Calculated properties

rhombohedral SrBa3O3 (R3m, No. 160); MACE-MPA-0+D3(BJ) (machine-learned potential); formation energy from the elements -2.23 eV per atom
Ca4Bi2O (I4/mmm); HSE; computed lowest direct band-gap energy E_dir 1.811 eV
TaPt2 (Immm); PET-OMAD-S (machine-learned potential) (remark: without LO-TO splitting); ω_max(Γ) 172 cm^-1
tetragonal ZrVCN (I41md, No. 109); GGA-PBEsol (remark: without LO-TO splitting); ω_max(Γ) 694 cm^-1